First-principles data

Compound  Case  Functional  Remark  Electron affinity [eV]
GeSb2SeTe3  sheet  PBE  doubtful  5.16
BiSbTe3  sheet, +1.5% biaxial strain in its plane  HSE06@PBE  doubtful  4.29
ordered ZrSe1.5Te0.5  sheet  HSE06  -  5.20
ordered GaTe0.5Se0.25S0.25  sheet, -1% uniaxial strain along a shortest lattice vector  LDA  -  4.00
ordered SnNCl0.75Br0.25  sheet  HSE06  doubtful  4.63
ordered Hf0.5Zr0.5Se1.5Te0.5  sheet  r2SCAN  -  4.98
Ga2SeS  sheet  HSE06@PBE  doubtful  3.25
Ga6Se5S  sheet  PBEsol  doubtful  3.79
Sb2Se2Te  sheet, +1.5% biaxial strain in its plane  HSE06+D3(BJ)  doubtful  4.91
MoTe2  sheet, +3% uniaxial strain in its plane, at right angles to a shortest lattice vector  LDA  -  4.05
WSe2  sheet, on the lattice of WS2  HSE06@PBE  -  3.23
HfSSe  sheet, +1% biaxial strain in its plane  LDA  doubtful  5.20
InS  sheet  PBE+D2  -  4.34
InCl3  sheet  PBEsol  -  4.15
GeS  sheet, +0.75% biaxial strain in its plane  PBE  -  3.32
HfZrTiSe6  sheet  PBE  -  5.28
GeBi2Te4  sheet  r2SCAN  doubtful  4.62
CdSn3O4  sheet, on the lattice of PbSn3O4  PBEsol  doubtful  2.82
ZrSe2  sheet  HSEsol  -  5.05
MoS2  sheet, -1.2% biaxial strain in its plane  HSE06@PBE  -  3.71
Sn2TiS3Se3  sheet  PBE  doubtful  5.79
CrAsS4  sheet  HSEsol  not the ground state  5.24
In2SbAsSe3Te3  sheet  PBEsol  -  4.99
Sc2Se2Te  sheet  PBE  doubtful  4.96
ordered In0.75Ga0.25Te0.5Se0.5  sheet, +1% uniaxial strain in its plane, at right angles to a shortest lattice vector  PBE+D3  doubtful  4.29
SnPtS2Se2  sheet  RPBE  doubtful  4.78
InGaSSe  sheet  HSEsol  -  4.15
In2Ga2Se3Te  sheet, +0.75% biaxial strain in its plane  HSE06@PBE  doubtful  3.89
ordered Hf0.5Ti0.5S3  sheet  HSE06  doubtful  4.81
ordered W0.5Mo0.5SSe  sheet, +1.6% biaxial strain in its plane  PBE  -  4.11
NaSbSeTe  sheet, +2.4% uniaxial strain along a shortest lattice vector  PBEsol  -  4.47
ZrTiSe4  sheet, +2% biaxial strain in its plane  rSCAN  -  5.50